According to PBEsol on HSE06 geometries, interstitial H (charge +1; 3.3 Å into the amorphous HfO2 from the interface; nearest its centre are H at 0.0 Å, O at 1.0 Å and O at 2.2 Å) in a stack of a-HfO2/a-InGaZnO4 stack (remark: atoms' shifts narrowly missed their lab check; one small model of the interface) has an initial-state Hf 4f binding-energy shift caused by the defect (one atom 2.9 Å from the defect's centre) of 0.22 eV, an initial-state Hf 4f binding-energy shift caused by the defect (one atom 3.0 Å from the defect's centre) of 0.17 eV, an initial-state O 1s binding-energy shift caused by the defect (one atom 3.0 Å from the defect's centre) of 0.09 eV, an initial-state Hf 4f binding-energy shift caused by the defect (one atom 3.1 Å from the defect's centre) of 0.13 eV, an initial-state O 1s binding-energy shift caused by the defect (one atom 3.1 Å from the defect's centre) of 0.18 eV and an initial-state O 1s binding-energy shift caused by the defect (one atom 3.2 Å from the defect's centre) of 0.11 eV.
At the PBEsol on HSE06+D3(BJ) geometries level, an O dangling bond (backed by two Hf) with Cl in place of the O (charge 0; 0.9 Å into the amorphous HfO2 from the interface; nearest its centre are Cl at 0.0 Å, Hf at 2.5 Å and Hf at 2.6 Å) in a stack of amorphous HfO2 on monolayer WSe2 (remark: atoms' shifts narrowly missed their lab check; one small model of the interface) shows an initial-state Hf 4f binding-energy shift caused by the defect (one atom 2.5 Å from the defect's centre) of -0.01 eV, an initial-state Hf 4f binding-energy shift caused by the defect (one atom 2.6 Å from the defect's centre) of -0.09 eV, an initial-state O 1s binding-energy shift caused by the defect (mean over 2 atoms 2.9 Å from the defect's centre, the lower in value of 2 sorts there) of 0.03 eV, an initial-state O 1s binding-energy shift caused by the defect (one atom 2.9 Å from the defect's centre, the higher in value of 2 sorts there) of 0.10 eV, an initial-state Se 3d binding-energy shift caused by the defect (one atom 3.0 Å from the defect's centre) of -0.17 eV and an initial-state O 1s binding-energy shift caused by the defect (one atom 3.2 Å from the defect's centre) of -0.11 eV.
According to PBEsol on HSE06 geometries, an O vacancy (charge 0; 5.1 Å into the amorphous HfO2 from the interface; nearest its centre are Hf at 2.2 Å, Hf at 2.2 Å and Hf at 2.3 Å) in a stack of amorphous HfO2 on amorphous Al2O3 (remark: atoms' shifts narrowly missed their lab check; one small model of the interface) has an initial-state Hf 4f binding-energy shift caused by the defect (one atom 2.2 Å from the defect's centre, the lower in value of 2 sorts there) of -0.22 eV, an initial-state Hf 4f binding-energy shift caused by the defect (one atom 2.2 Å from the defect's centre, the higher in value of 2 sorts there) of -0.02 eV, an initial-state Hf 4f binding-energy shift caused by the defect (one atom 2.3 Å from the defect's centre) of -0.08 eV, an initial-state O 1s binding-energy shift caused by the defect (one atom 2.6 Å from the defect's centre) of 0.12 eV, an initial-state Hf 4f binding-energy shift caused by the defect (one atom 2.6 Å from the defect's centre) of -0.19 eV and an initial-state O 1s binding-energy shift caused by the defect (mean over 2 atoms 2.7 Å from the defect's centre, the lower in value of 2 sorts there) of 0.03 eV.